DFT results

## GaS/GaTe van der Waals heterostructure
r2SCAN+rVV10 with HSE06 band edges results
remark: this method failed a lab check: barrier for holes
band offset VBM(GaTe) − VBM(GaS): 1.21 eV